Calculated properties

1. V3Ir4Zn [P4/mmm]: DFT-r2SCAN nearest-neighbour V–Ir distance 2.57 Å, nearest-neighbour Ir–Zn distance 2.68 Å